Relaxed structures from a DFT study of the aqueous cleavage of the Si-Si bond of Si(OH)2-Si on an edge of a ten-atom cage cut from silicon and capped with H, as on a (100) face (a cluster model of silicon) by water (helped by NH3); 3 further explicit waters

They can include metastable forms and fragments. Learned potentials proposed many of the starting structures.

The reactants' complex (27 H, 1 N, 6 O and 10 Si atoms, singlet), relaxed in B3LYP-D4 in a continuum of water:
44
pbc="F F F"
O -0.751 1.769 2.107
Si -0.52 0.889 0.707
O -1.289 1.517 -0.563
Si 1.821 0.861 0.4
Si 2.339 -0.523 -1.423
Si 1.605 -2.715 -1.011
Si 2.661 -3.522 0.925
Si 2.112 -2.16 2.756
Si 2.877 0.016 2.316
Si -0.218 -2.159 3.051
Si -1.264 -1.324 1.124
Si -0.715 -2.75 -0.655
O -3.871 1.902 -0.12
N -1.33 0.628 -3.087
O 0.623 2.525 -3.965
O -3.443 2.038 2.579
O -0.186 3.687 -1.636
H -1.697 1.902 2.37
H -2.903 1.74 -0.34
H 2.336 2.237 0.121
H 3.809 -0.544 -1.669
H 1.692 -0.003 -2.66
H 1.955 -3.589 -2.17
H 2.229 -4.925 1.185
H 4.139 -3.536 0.731
H 2.779 -2.688 3.984
H 4.357 -0.016 2.144
H 2.586 0.895 3.484
H -0.665 -3.549 3.353
H -0.564 -1.318 4.232
H -2.746 -1.357 1.326
H -1.144 -4.151 -0.377
H -1.412 -2.316 -1.9
H -1.34 0.9 -2.05
H -4.327 1.084 -0.367
H -2.255 0.774 -3.502
H -1.069 -0.357 -3.196
H -0.628 1.233 -3.566
H 1.482 2.1 -3.826
H 0.436 3.008 -3.119
H -3.704 2.913 2.903
H -3.716 2.02 1.626
H 0.522 3.973 -1.039
H -0.604 2.894 -1.185

The products' complex (27 H, 1 N, 6 O and 10 Si atoms, singlet), relaxed in B3LYP-D4 in a continuum of water:
44
pbc="F F F"
O -0.009 0.685 2.256
Si -1.404 0.179 1.536
O -2.587 0.046 2.718
Si -0.934 -2.027 0.829
Si 1 -2.764 1.937
Si 2.986 -2.079 0.891
Si 3.011 -3.121 -1.212
Si 1.296 -2.213 -2.532
Si -0.783 -2.504 -1.471
Si 1.875 0.016 -2.974
Si 1.905 1.236 -0.975
Si 3.308 0.234 0.618
O -1.218 3.699 0.243
N -4.537 1.82 0.492
O -2.015 1.199 -2.242
O -2.001 1.172 0.434
O 0.674 3.319 2.155
H 0.517 1.286 -0.471
H -2.362 -0.463 3.511
H -2.05 -2.908 1.297
H 0.974 -2.303 3.354
H 1.049 -4.255 1.967
H 4.135 -2.591 1.697
H 2.814 -4.588 -1.041
H 4.32 -2.915 -1.893
H 1.227 -2.951 -3.829
H -1.106 -3.954 -1.622
H -1.835 -1.765 -2.228
H 0.924 0.629 -3.942
H 3.227 0.025 -3.6
H 2.36 2.635 -1.217
H 3.196 0.939 1.925
H 4.713 0.406 0.147
H -0.854 3.807 -0.648
H -1.506 2.74 0.29
H -4.816 2.192 -0.423
H -4.702 2.539 1.204
H -3.482 1.537 0.479
H -2.104 0.29 -2.562
H 0.065 3.572 1.414
H -1.973 1.116 -1.251
H -5.119 1.003 0.707
H 0.252 1.641 2.225
H 1.57 3.44 1.805

An intermediate (27 H, 1 N, 6 O and 10 Si atoms, singlet), relaxed in B3LYP-D4 in a continuum of water:
44
pbc="F F F"
O -0.368 1.915 0.633
Si 0.435 0.952 -0.54
O 2.062 0.437 -0.399
Si -0.105 -0.992 0.922
Si -2.365 -1.295 1.475
Si -3.577 -1.695 -0.49
Si -2.821 -3.683 -1.482
Si -0.513 -3.547 -1.89
Si 0.591 -3.087 0.125
Si -0.119 -1.755 -3.349
Si -0.847 0.281 -2.431
Si -3.14 0.073 -1.964
O 2.609 3.937 0.21
N 2.683 2.514 2.661
O -0.036 1.964 3.335
O 3.561 -0.067 1.816
O 1.057 2.411 -1.391
H -0.334 2.865 0.434
H 2.677 0.984 -0.916
H 0.583 -0.877 2.255
H -2.603 -2.422 2.427
H -2.929 -0.075 2.127
H -5.046 -1.797 -0.233
H -3.555 -3.93 -2.757
H -3.106 -4.839 -0.583
H -0.043 -4.822 -2.51
H 0.329 -4.207 1.079
H 2.062 -3.1 -0.135
H -0.816 -2.004 -4.645
H 1.34 -1.68 -3.657
H -0.766 1.276 -3.552
H -3.652 1.345 -1.374
H -3.896 -0.14 -3.234
H 2.204 4.815 0.278
H 2.019 3.425 -0.409
H 1.712 2.392 3.021
H 3.259 2.986 3.364
H 2.658 3.083 1.783
H -0.248 1.905 2.37
H -0.571 2.7 3.667
H 3.08 1.573 2.449
H 3.157 -0.77 2.345
H 0.388 2.937 -1.853
H 2.986 0.013 1.014

An intermediate (27 H, 1 N, 6 O and 10 Si atoms, singlet), relaxed in B3LYP-D4 in a continuum of water:
44
pbc="F F F"
O -2.801 1.947 2.034
Si -1.619 1.408 1.008
O -0.879 2.687 0.27
Si -2.471 -0.004 -0.653
Si -2.83 -2.166 0.22
Si -1.323 -3.845 -0.436
Si -0.959 -3.643 -2.743
Si 0.183 -1.632 -3.134
Si -1.3 0.129 -2.692
Si 2.061 -1.46 -1.739
Si 1.408 -1.392 0.519
Si 0.72 -3.632 0.705
O 1.241 2.325 3.259
N 1.784 2.412 -0.765
O 0.209 4.49 1.917
O -0.592 0.66 2.062
O 3.232 1.581 1.496
H -3.521 2.474 1.657
H -0.55 3.424 0.862
H -3.832 0.552 -0.937
H -4.201 -2.579 -0.203
H -2.863 -2.061 1.707
H -1.997 -5.152 -0.162
H -2.246 -3.674 -3.496
H -0.142 -4.793 -3.228
H 0.547 -1.543 -4.582
H -0.581 1.434 -2.743
H -2.329 0.169 -3.773
H 3.018 -2.534 -2.161
H 2.733 -0.184 -2.155
H 2.802 -1.494 1.132
H 1.613 -4.722 0.189
H 0.44 -4.015 2.126
H 2.592 1.829 2.206
H 1.317 2.233 4.221
H 1.901 1.755 -1.543
H 0.781 2.455 -0.488
H 2.094 3.342 -1.064
H 0.615 3.829 2.529
H -0.422 4.987 2.459
H 0.547 1.683 2.973
H 0.046 0.017 1.607
H 2.359 2.093 0.056
H 3.214 0.609 1.483
